Calculated properties

PBE+U predicts that europium thulium tantalum oxide (Eu$_{2}$TmTaO$_{6}$) (Fm$\bar{3}$m) has a volume of 14.5 Å3/atom.